Calculated properties

At the LAK ΔSCF on r2SCAN geometries level, a Ta atom (bonded to 5 N at 2.18 to 2.34 Å; 1.9 Å from the defect's centre; 4.4 Å into the electrode from the electrode's other outer plane) at an N vacancy (4.4 Å into the electrode from the electrode's outer plane) in a stack of TaN(001)/a-SiO<sub>2</sub>/TaN(001) stack with 4.0 extra O atoms per nm² (remark: atoms' shifts narrowly missed their lab check; one small model of the interface) shows a core-level Ta 4f binding-energy shift (relative to the same atom without the defect) of -0.71 eV.
At the r2SCAN + harmonic transition-state theory level, a Si dangling bond (back-bonded to two Ge and one Si) near the HfO<sub>2</sub>/SiO<sub>2</sub>/Si<sub>0.75</sub>Ge<sub>0.25</sub>(001) interface with Si<sub>0.75</sub>Ge<sub>0.25</sub> strained to Si (0.6 Å into the Si0.75Ge0.25 from interface 4, the lower (001) face of Si0.75Ge0.25 against SiO2, total charge -1, reaction: Si-H → bare Si + H in a nearby bond) (remark: one path at one site in one model; the bonds that change differ from those named; only H's modes are counted; no tunnelling; the same calculation in HSE06 missed its lab check) shows a kinetic isotope effect on the reverse rate, hydrogen over deuterium (at 125 °C) of 2.5 and a kinetic isotope effect on the reverse rate, hydrogen over deuterium (at 400 °C) of 1.8.
According to binary-encounter-Bethe (BEB) theory on G0W0 levels//ωB97X-D3(BJ), gaseous TMCTS (name: 2,4,6,8-tetramethylcyclotetrasiloxane) (remark: not checked against measurements) has a total electron-impact ionization cross section at 12 eV of 0.373 Å², a total electron-impact ionization cross section at 15 eV of 2.93 Å², a total electron-impact ionization cross section at 20 eV of 10.1 Å², a total electron-impact ionization cross section at 30 eV of 20.6 Å², a total electron-impact ionization cross section at 50 eV of 29.3 Å² and a total electron-impact ionization cross section at 70 eV of 31.3 Å².
At the ωB97M-V/SMD//B3LYP-D4 with no outer waters level, the aqueous conversion of [CeF2(OH)(H2O)5]⁺ (dodecahedral, singlet) to [CeF2(OH)(H2O)4]⁺ (capped trigonal prismatic, singlet) (reaction balanced with liquid water) (remark: not checked against measurements) shows a standard Gibbs energy change at 25 °C of -0.5 kJ/mol.
At the HSE06-D3(BJ)//r2SCAN+rVV10 with a CCSD(T) cluster correction level, the etch step (*Si)3CH + CF3(g) → (*Si)3C• + CHF3(g) (CF3• taking H) on 4H-SiC(000-1) surface with each topmost C atom terminated by one H atom (cell area 0.98 nm²) (remark: this method missed its lab check on barriers; on the hexagonally stacked one of this polytype's two terraces; semilocal DFT tends to lower or remove radicals' barriers) shows an activation barrier (from the adsorbed state) of 0.31 eV, a transition-state energy (relative to the separated reactants) of 0.16 eV, a reverse barrier (from the adsorbed products) of 0.73 eV and an overall barrier (largest rise from any state to a later one, desorption included) of 0.31 eV.
According to r2SCAN+rVV10//rev-vdW-DF2, the dissociation of adsorbed SiH<sub>2</sub>Cl<sub>2</sub> into adsorbed SiHCl<sub>2</sub> and H on the Cl-covered, Si-terminated CoSi<sub>2</sub>(111) surface (9.0 Cl nm⁻²) (supercell area of 1.12 nm²) (remark: not checked against measurements; the surface itself rearranges; may include a further rebuilding of the surface) has a reaction energy (each species adsorbed separately) of 0.30 eV.
According to CCSD(T)//ωB97X-D3(BJ), the polar dissociation of an isolated TaCl<sub>4</sub>(NH<sub>2</sub>) molecule to TaCl<sub>4</sub>⁺ and NH<sub>2</sub>⁻ by electron impact (remark: not checked against measurements) has a thermochemical threshold energy at 0 K of 10.08 eV.
According to rev-vdW-DF2, a bilayer of α-In2Se3-type In2S3 (fourfold side down) on α-In2Se3-type In2S3 (fourfold side up) in AcBbA BcCaB stacking (at +4% biaxial strain, sites lettered from the bottom, anions in capitals) (remark: not checked against measurements) has an interlayer spacing between the facing atomic planes of 2.864 Å, an electrostatic potential step (vacuum above minus below) of 58.4 mV, an interlayer shear mode of rigid layers of 17.1 cm-1, an interlayer breathing mode of rigid layers of 26.1 cm-1 and a mean electrostatic potential at the upper layer's atoms minus the lower's of 57.5 mV.
According to rev-vdW-DF2, Ru(CH<sub>2</sub>CHCHCH<sub>2</sub>)(CO)<sub>3</sub> adsorbed on the Ru(0001) surface precovered with 7.5 × 10^14 NH/cm² (supercell area of 1.59 nm²) (remark: a ligand is bound by another atom than usual; the layer has a lower arrangement that the search missed) has a net Bader charge on the adsorbate of -1.15 e, a work function change on adsorption of 0.56 eV and a highest harmonic wavenumber of the adsorbate of 3131 cm-1.
At the r2SCAN-D4//ωB97X-D3(BJ) level, the gas-phase reaction Ru(C2H5)Cp(CO)2 + SiH3NHSiH3 → Ru(N(SiH3)2)Cp(CO)2 + C2H6 (second reactant: a molecular model of an imide bridge; surface modeled: silicon nitride) (remark: not checked against measurements; one step's saddle wasn't found in DFT) shows a transition-state enthalpy at 298 K (relative to the separated reactants, singlet path, step 1 of 2) of 188.8 kJ/mol.
According to r2SCAN+rVV10, a free-standing (100) film of 4 cation layers cut from polar orthorhombic (Pca21) HfO2 (polar axis c, with 2 H2O taken up on each face per 25 Å² cell) (remark: this method missed its lab check) has a surface energy (mean of both faces, relative to the crystal and free H2O at 0 K) of -0.1 J/m².
According to optB88-vdW//rev-vdW-DF2, the reaction SiI<sub>3</sub>N(C(CH<sub>3</sub>)(NCH<sub>3</sub>))(CH<sub>3</sub>)* → SiI<sub>2</sub>N(C(CH<sub>3</sub>)(NCH<sub>3</sub>))(CH<sub>3</sub>)* + I* on Ni/Si-terminated NiSi(010) (axes b < a < c) (remark: not checked against measurements; a lower, chelated state may have been missed) has a reaction energy (each species adsorbed separately) of -1.56 eV.
According to PBEsol ΔSCF on r2SCAN+rVV10 geometries, a Cl atom (in Cl5Si2; bonded to Si; accepting an H bond from O) of the adsorbed product of the step O-H* + Si2Cl6 → O-Si(SiCl3)Cl2* + HCl (SiCl3 = trichlorosilyl) on hydroxylated β-Ga2O3(010), with 5.8 terminal OH and 5.8 bridging OH per nm² (coverage 0.73 per nm²) (remark: its lab check passed, but had no case like this; the product may have lower forms) has a core-level Cl 2p3/2 binding energy (from the vacuum level of the adsorbate-free surface, calibrated to one measured line) of 203.35 eV.
According to r2SCAN ΔSCF, an O atom (neighbours Ga at 1.91 Å (which has 4 O), Ga at 1.92 Å (4 O), Ga at 1.98 Å (4 O); 2.19 Å from the defect) at an O vacancy (charge +2; the missing O was bonded to 3 Ga; nearest metals Ga at 1.8 Å, Ga at 1.8 Å, Ga at 2.3 Å, Zn at 3.3 Å and Zn at 3.4 Å) in amorphous gallium-zinc oxide (1:1 Ga:Zn) (remark: not checked against measurements; a learned potential made the glass; includes a lasting rearrangement of the glass; without the cell's charged background, about 0.2 eV higher per unit of positive charge) has a core-level O 1s binding-energy shift (relative to its element's mean in the defect-free film) of 1.11 eV.
At the rev-vdW-DF2 level, an ordered monolayer of the thiol C6H5F9S (R-SH → RS* + H*, R = 1H,1H,2H,2H-perfluorohexyl, H* on a surface anion) on wurtzite ZnO, clean (10-10) surface (2-molecule cell, 2.39 molecules/nm²) (remark: this kind of calculation missed its lab check; such changes were mostly too negative) shows a change in work function on coating (the step in the vacuum level, with no band bending) of -0.07 eV.
According to transition-state theory on r2SCAN+rVV10, the reaction Si-O-H* + InMe3 → Si-O-InMe2* + CH4 (next cycle's ligand exchange; following O-H* + SiCl4 → O-SiCl3* + HCl and then O-SiCl3* + H2O → O-SiCl2(OH)* + HCl and then O-SiCl2(OH)* + H2O → O-SiCl(OH)2* + HCl and then O-SiCl(OH)2* + H2O → O-Si(OH)3* + HCl; the grafted Si is bonded to one O of the surface) on α-cristobalite SiO<sub>2</sub>(101) surface with 4.9 single silanol groups/nm² (cell area 1.63 nm²) (remark: this method missed its lab check on barriers) has a log10 of the rate constant of crossing the barrier in s⁻¹ (from the adsorbed state, 300 °C) of 8.0 and a log10 of the rate constant of crossing the barrier in s⁻¹ (from the adsorbed state, 400 °C) of 8.7.
According to r2SCAN+rVV10, the etch step *Sn + *OH + HF(g) + HF(g) → *Sn-F + HF(g) + H2O(g) (HF turning OH into H2O, with a second HF as the proton's relay) on hydroxylated rutile SnO2(110), with 4.7 terminal OH and 4.7 bridging OH per nm² (cell area 1.29 nm²) (remark: sensitive to the slab's thickness) has a highest occupied level of the slab (after the step, with any gaseous product gone, relative to vacuum) of -7.66 eV, a lowest unoccupied level of the slab (after the step, with any gaseous product gone, relative to vacuum) of -5.40 eV and a change in the cell's outward dipole (after the step, with any gaseous product gone, from the surface before the step) of -0.14 e Å.
At the LAK on r2SCAN geometries level, an O atom (bonded to 1 Ga and 3 Zn; 2.93 Å from the defect) at interstitial H (charge -1; as H on metal; nearest metals Zn at 1.7 Å, Zn at 1.8 Å, Zn at 1.9 Å, Zn at 2.4 Å and Ga at 3.1 Å) in amorphous mixed oxide of indium, gallium and zinc in the atomic proportions 1:3:6 (remark: such values missed their lab check; a learned potential made the glass; usually not the lowest form at this charge; includes a lasting rearrangement of the glass) shows a quadrupole coupling C_Q of ¹⁷O of 2.06 MHz.
At the r2SCAN level, a Zn atom occupying a Rh lattice site in RhSi (Pnma) (element-rich limits at μ<sub>i</sub> = μ<sub>i</sub>(pure element) or where a vacancy formation energy reaches zero, other compounds neglected) (remark: not checked against measurements) shows a solution energy (Rh-rich, Zn from bulk Zn) of 2.06 eV and a solution energy (Si-rich, Zn from bulk Zn) of 0.37 eV.
According to r2SCAN on HSE06 geometries, a substitutional Au dopant in cubic diamond (C) (charge -2, spin 1/2, about Cs symmetry, nucleus: C with 3 C at 1.48 to 1.49 Å and 1 Au at 1.92 Å, with the most spin) has a net spin on the atom (in its Voronoi cell) of 0.316 electrons.
At the PBEsol level, polar orthorhombic (Pca21) HfO2 with Y on 6.25% of the cation sites and compensating vacancies on 1.56% of the O sites ((111) film at +2% biaxial strain, one quasi-random Hf30Y2O63 cell, uniform polarization reversal through the tetragonal structure) (remark: not checked against measurements; the tetragonal structure is distorted) shows a switching barrier of 42.9 meV per formula unit, an energy of the reversed state relative to the start, with the dopants left in place of 12.5 meV per formula unit and a spontaneous polarization (half the charge switched along c) of 44.4 μC/cm².
At the PBEsol ΔSCF on r2SCAN+rVV10 geometries level, an O atom (in C5H7CuO2; bonded to C and Cu; one of 2 alike) of the adsorbed product of the step Cu(acac)2 → Cu(acac)* + acac* on Rh(111) (clean surface) (surface coverage 1.01 nm⁻²) (remark: not checked against measurements; the product may have lower forms) shows a core-level O 1s binding-energy shift (relative to O bonded to 2 H in gaseous H2O, after adding the adsorbate-free surface's work function) of -3.66 eV.
According to HSE06 on r2SCAN geometries, Zn2SnO4 (P4122) with Ti on 6.25% of the Zn sites (1.5×10²¹ cm⁻³) (periodic array of neutral dopants, site beside 6 O, at the undoped r2SCAN lattice, site symmetry 2, no spin-orbit coupling) (remark: not checked against measurements) has a calculated band gap of the undoped host of 3.226 eV.
According to DD-PBE0 on HSE06 geometries, an interstitial Rh atom in GaN (charge 0, spin 1/2, about C1 symmetry, nucleus: Ga with 4 N at 1.85 to 1.95 Å, 3.52 Å from the atom with the most spin) (remark: the isotropic part lacks core polarization) has an isotropic ⁶⁹Ga hyperfine coupling a of 55.0 MHz and an axial ⁶⁹Ga hyperfine coupling b (A∥ = a + 2b) of 6.48 MHz.
At the PBEsol ΔSCF on HSE06 geometries level, an O atom (bonded to 1 W at 1.82 Å, 1 Ga at 1.94 Å and 1 In at 2.40 Å; bonded to the added W; 2.5 Å into the amorphous InGaZnO4 from the interface) at W on Ga's site with added F (charge +2; at the interface) in a stack of a-Al<sub>2</sub>O<sub>3</sub>/a-InGaZnO<sub>4</sub> stack (remark: atoms' shifts narrowly missed their lab check; one small model of the interface; includes a wider rearrangement of the stack; atoms move off their sites) shows a core-level O 1s binding-energy shift (relative to the mean line inside the amorphous InGaZnO4 without the defect) of 1.69 eV, an initial-state part of the O 1s shift (relative to the mean line inside the amorphous InGaZnO4 without the defect) of 1.51 eV and a final-state (screening) part of the O 1s shift (relative to the mean line inside the amorphous InGaZnO4 without the defect) of 0.18 eV.
According to rev-vdW-DF2 with HSE06 band edges, a Ta atom occupying a Mg lattice site in MgZn<sub>3</sub>Se<sub>4</sub> (P-43m) (ordered compound, μ<sub>i</sub> set to the pure elements) (remark: not checked against measurements) has a formation energy with Fermi level in mid gap of 3.56 eV and a most stable charge with Fermi level in mid gap of 1 e.
At the HSE06 level, an interstitial Au atom in GaSb (remark: an unsure finite-size correction; a lower state may be missing; spin-orbit coupling matters here, and is left out; less sure for a partly filled d or f shell; this method missed its lab check) shows a transition level above valence band (+1/0) of 0.84 eV and a transition level below conduction band (+1/0) of 0.04 eV.
At the LC-ωPBE-D3(BJ)/SMD//B3LYP-D4 level, the aqueous cleavage of the Si-O bond of Si(OH)3-OH by OH⁻ (6 further explicit waters, etchant at 1 mol/L, associative path) (remark: this method missed its lab check) shows a Gibbs energy barrier at 25 °C (largest rise from the reactants or any minimum reached first) of 59.4 kJ/mol and a log10 of the Eyring rate per bond in s⁻¹ (25 °C, 1 mol/L of etchant) of 2.4.
According to harmonic transition-state theory on r2SCAN+rVV10//rev-vdW-DF2, the surface step CHC(CF<sub>3</sub>)O* + O* → CC(CF<sub>3</sub>)O* + OH* on the (100) face of iridium (remark: the same calculation in rev-vdW-DF2 missed its lab check on barriers) has a log10 of the forward rate constant in s⁻¹ (200 °C, per site at unit coverages) of 6.4, a log10 of the forward rate constant in s⁻¹ (300 °C, per site at unit coverages) of 7.6, a log10 of the forward rate constant in s⁻¹ (400 °C, per site at unit coverages) of 8.3 and a log10 of the backward rate constant in s⁻¹ (300 °C, per site at unit coverages) of 9.2.
According to r2SCAN, a complex of a Ga atom occupying a Hf lattice site and a Sr atom occupying a Hf lattice site in HfZrO<sub>4</sub> (Pc) (polar orthorhombic, layer-by-layer Hf/Zr ordering on (001), defect charge -3) (remark: such values missed their lab check) has an initial-state O 1s binding-energy shift from the perfect crystal (one atom 4.1 Å from the defect's centre, the lower in value of 2 sorts there) of -0.83 eV and an initial-state O 1s binding-energy shift from the perfect crystal (one atom 4.1 Å from the defect's centre, the higher in value of 2 sorts there) of -0.75 eV.
According to r2SCAN, TaC (Fm-3m) ([111] tensile deformation with full transverse and shear relaxation) (remark: this method missed its lab check; in r2SCAN an instability sets in before the peak) has an ideal tensile strength (first peak of the true stress) of 89.1 GPa and a ratio of the ideal strength to the Young's modulus of 0.184.
According to r2SCAN, a Ga atom (bonded to 4 O; to 5 O without the defect; 3.18 Å from the defect) at an O vacancy holding one H (charge -1; as H on metal; the missing O was bonded to 1 In and 2 Ga; nearest metals In at 1.7 Å, Ga at 1.9 Å, Ga at 2.4 Å, In at 3.2 Å and Ga at 3.4 Å) in amorphous indium-gallium oxide (2:1 In:Ga) (remark: such values missed their lab check; a learned potential made the glass; it may ionize in a larger cell; metals trap two of the electrons, and in HSE06 such forms are almost never as stable as charge +1; the sign means little, as η is near 1) has a quadrupole coupling C_Q of ⁷¹Ga of -18.8 MHz and a field-gradient asymmetry η of 0.94.